Simulation summary

According to HSE, a Zr substitutional on Ti (13-fold site) in Ti₄In₂C (I4₁/amd) (1 out of 16) has an energy of substitution of -0.20 eV. According to DFT-LDA, a Bi substitutional on Zr in barium zirconate (Imma) (1 out of 8) (remark: doubtful: it includes the strain energy of another functional's geometry) has an energy of substitution of 8.85 eV.